DFT results

According to ωB97M-V//ωB97X-D3(BJ), gaseous OsCl (name: osmium monochloride) has an Os 6s character of the excess-electron orbital in the relaxed anion of 68 %, an Os 5d character of the excess-electron orbital in the relaxed anion of 29 % and a root-mean-square (RMS) radius of the orbital occupied by the extra electron in the geometry-optimized anion of 1.8 Å.
According to ωB97M-V//ωB97X-D3(BJ), gaseous OsBr (name: osmium monobromide) has an Os 6s character of the excess-electron orbital in the relaxed anion of 65 %, an Os 5d character of the excess-electron orbital in the relaxed anion of 32 % and a root-mean-square (RMS) radius of the orbital occupied by the extra electron in the geometry-optimized anion of 1.8 Å.